| Formula | Space group | Method | Remark | Enthalpy of mixing ΔH$_{mix}$ from the Amm2 end members Cd$_2$Mg$_2$SSe$_3$ and Cd$_2$Mg$_2$STe$_3$ [meV/atom] |
|---|---|---|---|---|
| Cd$_2$Mg$_2$STe$_2$Se | Amm2, #38 | DFT-HSE06 | doubtful: it includes the strain energy of another functional's geometry | 4.456 |